HSEsol run on chalcopyrite CuInSe2 in I-42d finished: calculated E_g = 0.80 eV [observed: band gap = 0.99 eV (chalcopyrite)]
r²SCAN+rVV10 run on La2GeS(10-14) in R-3m finished: E_surf = 0.79 J/m2
DFT-r2SCAN run on AgZnInSe3 in Cm finished: volume per atom = 26.2 Å3/atom
r²SCAN+D4 run on TaHfSe in P4/nmm finished: bulk modulus K = 70 GPa
DFT-r2SCAN run on V8Zn16Bi7HoO48 in P1 finished: bulk modulus K = 86 GPa
r²SCAN+U run on Mo8RuZr7O32 in I-42m finished: magnetic moment = 0.33 μB/atom
DFT-HSE06 run on T2-Al2MgC2 finished: magnetic moment = 0.00 μB/atom
DFT-HSE06 run on SnNiLiO4 in Imma finished: volume per atom = 10.9 Å3/atom
r²SCAN+D4 run on As2TeSe6 in C2/m, (310) surface finished: E_surf = 0.12 J/m2
r²SCAN+rVV10 run on Ba3P2Se4O4(010) in P-1 finished: E_surf = 0.45 J/m2
DFT-r2SCAN run on PtGe2(101) in Pnnm finished: E_ads(O) from r2SCAN = 0.34 eV, r²SCAN adsorption energy of CO = -1.21 eV, r2SCAN adsorption energy of O relative to that of CO = 1.555 eV
r²SCAN+rVV10 run on Ir2RbSb2 in I4/mmm finished: volume per atom = 25.9 Å3/atom